Simulation summary

1. Co4NiVS8 (R3m): DFT-PBEsol cell volume per atom 14 Å³/atom
2. Ba2NiGe2O7 (P-421m): r2SCAN0 net magnetic moment μ 0.2 Bohr magnetons per atom
3. CoCuInSb (P2/m): SevenNet-0 (machine-learned potential) ΔE_f 0.0 eV per atom
4. NiCu9 (Cm): MACE-MPA-0 (machine-learned potential) B_0 136 GPa
5. InAlBSb3 (Cc): PET-OMat-S (machine-learned potential) G_VRH 29.42 GPa, Hill Young's modulus E_H 74.59 GPa, Γ-point frequency of the computational cell's topmost phonon branch 522.8 cm⁻¹, E − E(Cm order, 71% unlike pairs) 1.544 meV per atom, VRH Poisson's ratio 0.268, Vickers hardness H_V from an empirical formula 4.443 GPa
6. CrFeIr2 (Pmmm): DFT-PBEsol (remark: doubtful: it relaxed to a cell whose proportions differ from the given one's by over 8%) VRH Poisson's ratio 0.242, polycrystalline longitudinal elastic wave velocity v_l 5.622 km s⁻¹, transverse wave speed c_T in a polycrystalline solid 3.281 km s⁻¹, Debye characteristic temperature from elastic data 464.7 K
7. Zn4SeSTe2 (Ama2): PET-OMat-S (machine-learned potential) cell volume per atom 26 Å³/atom
8. CuFeSb (P4/nmm): DFT-PBEsol polycrystalline longitudinal elastic wave velocity v_l 4.555 km s⁻¹, transverse wave speed c_T in a polycrystalline solid 2.375 km s⁻¹, Debye characteristic temperature from elastic data 318.6 K
9. Sn4PbCdSe6 (C2/m): MS-B86bl (remark: doubtful: the gap is so narrow that the bands may be inverted) m_h* (harmonic average over directions) 0.169 m₀
10. Ti3Ga (Cmcm), using the Ti3Pb cell parameters: DFT (LDA) (remark: doubtful: the average over energy may be far from the value at the Fermi level itself, and can even change the other way) D(E) averaged from about 0.2 eV below to about 0.2 eV above E_F 1.066 states/eV per atom
11. WAlSe4 (C2/m): DFT-HSE06 computed energy gap 0.0 eV
12. LN-type zinc metastannate, +1.5% equibiaxial strain in (11-20), other strain components zero: DFT-r2SCAN electron effective mass m* 0.21 m₀